Simulation summary

At the HSE06 level, MgTiCuZn [F-43m] shows a density of states within about 0.2 eV of the Fermi energy of 0.404 states/eV per atom and a ⟨v_F⟩ of 5.750 10⁵ m/s.

At the SG4 level, ZrZnGa2 [P4/mmm] (under 1.5 GPa) shows a density of states within about 0.2 eV of the Fermi energy of 0.234 states/eV per atom and a ⟨v_F⟩ of 9.327 10⁵ m/s.

At the PBEsol level, Ba2SrMg [P4/mmm] (constrained to the Ba2SrZn lattice) shows a density of states within about 0.2 eV of the Fermi energy of 1.276 states/eV per atom, a ħω_p (directional average) of 2.658 eV, a Drude plasma frequency for light polarized in the basal plane of 2.990 eV, a c-axis unscreened plasma energy of 1.821 eV, a bulk resistivity × MFP, directional mean of 22.62 10⁻¹⁶ Ω m² and a ρλ perpendicular to the c-axis of 18.09 10⁻¹⁶ Ω m².

At the SCAN level, BaAlSn [P-6m2] shows a density of states within about 0.2 eV of the Fermi energy of 0.469 states/eV per atom and a ⟨v_F⟩ of 5.258 10⁵ m/s.

At the SCAN+rVV10 level, TiMo2Pt [P42/mmc] shows a density of states within about 0.2 eV of the Fermi energy of 1.167 states/eV per atom.

According to HSEsol, Nb2CrMn [Fm-3m] (remark: doubtful: a missing or small moment may come from starting with too little spin, or none) has a density of states within about 0.2 eV of the Fermi energy of 0.680 states/eV per atom.

According to HSE06, Sn3C [P-3m1] has a density of states within about 0.2 eV of the Fermi energy of 0.312 states/eV per atom.

At the r²SCAN+rVV10 level, Au6In [P4/mmm] (on the lattice of Au6Ag) shows a density of states within about 0.2 eV of the Fermi energy of 0.300 states/eV per atom.

At the AM05 level, HfTaWMo [Cmm2] shows a density of states within about 0.2 eV of the Fermi energy of 0.979 states/eV per atom and a ⟨v_F⟩ of 4.451 10⁵ m/s.

At the r2SCAN level, ordered In2S0.5Se2.5 [C2/m] shows a density of states within about 0.2 eV of the Fermi energy of 0.067 states/eV per atom.

According to r²SCAN-L, CaNiRuSi2 [I-4m2] has a density of states within about 0.2 eV of the Fermi energy of 0.371 states/eV per atom.

According to r²SCAN+SOC, RuZn2Ga [P63/mmc] has a density of states within about 0.2 eV of the Fermi energy of 0.425 states/eV per atom.

According to LDA, RuCoAl [Cmcm] has a density of states within about 0.2 eV of the Fermi energy of 1.147 states/eV per atom, a near-E_F spin polarization of -5.56 % and a maximum local spin moment of 1.242 Bohr magnetons.

According to LDA, Sc4PtAg3 [P4/mmm] has a density of states within about 0.2 eV of the Fermi energy of 0.826 states/eV per atom.

According to HSE06, hexagonal FeGe [P6/mmm] (-3.6% uniaxial strain along [1-100], other dimensions held) has a density of states within about 0.2 eV of the Fermi energy of 0.304 states/eV per atom, a near-E_F spin polarization of -7.67 %, a maximum local spin moment of 2.864 Bohr magnetons, a strain energy of 14.53 meV atom⁻¹ and a uniaxial normal stress (compression negative) of -8.708 GPa. In the lab, unstrained FeGe (hexagonal, P6/mmm) shows an ordered moment of 1.67 μB (for Fe, 4.2 K).

At the HSE06 level, CsCdSb [P4/nmm] shows a density of states within about 0.2 eV of the Fermi energy of 0.063 states/eV per atom.

At the r2SCAN level, ordered Ti0.5Zr0.5Cu [P4mm] shows a density of states within about 0.2 eV of the Fermi energy of 0.614 states/eV per atom and a ⟨v_F⟩ of 4.118 10⁵ m/s.

At the PBEsol level, Mn2B (dimanganese boride) [I4/mcm] (under biaxial strain of +2% in the (100) plane) shows a density of states within about 0.2 eV of the Fermi energy of 0.880 states/eV per atom, a strain energy of 12.28 meV atom⁻¹ and an average of the two in-plane principal stresses (tension taken as positive) of 11.22 GPa.

At the PBEsol level, MgIrAgAl [F-43m] (on the lattice of MgIrRhAl) shows a density of states within about 0.2 eV of the Fermi energy of 0.322 states/eV per atom, a ⟨v_F⟩ of 8.972 10⁵ m/s, a ħω_p (directional average) of 7.416 eV and a bulk resistivity × MFP, directional mean of 8.982 10⁻¹⁶ Ω m².

According to vdW-DF-cx, Mo4GeC2Sb [P-6m2] has a density of states within about 0.2 eV of the Fermi energy of 0.571 states/eV per atom.

At the mBEEF level, Nb3Cu [Pm-3n] shows a density of states within about 0.2 eV of the Fermi energy of 1.308 states/eV per atom.

According to r2SCAN, AgPt2Zn [I-4m2] (constrained to the RhPt2Zn lattice) has a density of states within about 0.2 eV of the Fermi energy of 0.495 states/eV per atom, a ⟨v_F⟩ of 5.221 10⁵ m/s, a ħω_p (directional average) of 5.606 eV, a Drude plasma frequency for light polarized in the basal plane of 5.250 eV, a c-axis unscreened plasma energy of 6.257 eV and a bulk resistivity × MFP, directional mean of 10.64 10⁻¹⁶ Ω m².

According to MVS, B2 NiAl [Pm-3m] (+2.25% shear strain between [001] and [110]) has a density of states within about 0.2 eV of the Fermi energy of 0.407 states/eV per atom and a ⟨v_F⟩ of 7.072 10⁵ m/s.

According to rev-vdW-DF2, CaZr2Ir2 [I4/mmm] (under biaxial strain of +1.5% in the (001) plane) has a density of states within about 0.2 eV of the Fermi energy of 0.749 states/eV per atom, a strain energy of 4.828 meV atom⁻¹ and an average of the two in-plane principal stresses (tension taken as positive) of 2.211 GPa.

At the PBEsol level, Ta2Ni3Ir [R-3m] (on the lattice of Ta2CoNi3) shows a density of states within about 0.2 eV of the Fermi energy of 1.039 states/eV per atom.

According to LDA, VPt2Ga [Fm-3m] has a density of states within about 0.2 eV of the Fermi energy of 1.197 states/eV per atom, a ⟨v_F⟩ of 2.556 10⁵ m/s, a near-E_F spin polarization of 41.60 % and a maximum local spin moment of 1.217 Bohr magnetons.

At the OFR2 level, Si5C [I-4m2] (under biaxial strain of +2.25% in the (001) plane) shows a density of states within about 0.2 eV of the Fermi energy of 0.035 states/eV per atom, a strain energy of 10.04 meV atom⁻¹ and an average of the two in-plane principal stresses (tension taken as positive) of 4.408 GPa.

According to r2SCAN, VCr3B2 [Fmm2] has a density of states within about 0.2 eV of the Fermi energy of 0.746 states/eV per atom.

At the r²SCAN+SOC level, PdAuIn2 [P4/mmm] (under 10 GPa) shows a density of states within about 0.2 eV of the Fermi energy of 0.247 states/eV per atom and a ⟨v_F⟩ of 11.10 10⁵ m/s.

According to SCAN, SrLaPt2As2 [P-3m1] has a density of states within about 0.2 eV of the Fermi energy of 0.324 states/eV per atom.

At the r2SCAN level, Sr3In4 [Immm] shows a density of states within about 0.2 eV of the Fermi energy of 0.453 states/eV per atom.

At the HISS level, Ta2VMo2 [R-3m] shows a density of states within about 0.2 eV of the Fermi energy of 0.605 states/eV per atom, a VRH shear modulus G of 69.84 GPa, a Young's modulus (Voigt–Reuss–Hill average) of 190.9 GPa, a C11 of 332.6 GPa, a C12 of 203.1 GPa and a C13 of 200.5 GPa.